DFT results

crystal & system & method & remark & result \\
\hline
amorphous oxide of In and Zn in the atomic ratio 5:1 & In atom (bonded to 5 O and 1 H; to 5 O without the defect; 1.90 Å from the defect) at interstitial H (charge -1; as H on metal; nearest metals In at 1.8 Å, In at 1.9 Å, Zn at 2.2 Å, Zn at 3.5 Å and In at 3.5 Å) & LAK on r2SCAN geometries & such values missed their lab check, which had only other elements; a learned potential made the glass; usually not the lowest form at this charge & ¹¹⁵In nuclear quadrupole coupling constant (C_Q) -212 MHz \\
amorphous In-Zn oxide (In:Zn = 2:1) & In atom (bonded to 4 O at 2.04 to 2.09 Å), defect-free, quenched sample 7 & HSE06 on r2SCAN geometries & such values missed their lab check, which had only other elements; a learned potential made the glass & ¹¹⁵In nuclear quadrupole coupling constant (C_Q) 125 MHz \\
amorphous In2O3 & In atom (bonded to 5 O at 2.07 to 2.23 Å), defect-free, quenched sample 6 & r2SCAN & such values missed their lab check, which had only other elements; a learned potential made the glass; the sign means little, as η is near 1 & ¹¹⁵In nuclear quadrupole coupling constant (C_Q) 228 MHz; asymmetry η$_Q$ of the quadrupole coupling tensor 0.91 \\
amorphous 2:1:2 indium-gallium-zinc oxide & In atom (bonded to 4 O at 2.01 to 2.09 Å), pristine, quenched model 7 & HSE06 on r2SCAN geometries & such values missed their lab check, which had only other elements; a learned potential made the glass; the sign means little, as η is near 1 & ¹¹⁵In nuclear quadrupole coupling constant (C_Q) 184 MHz \\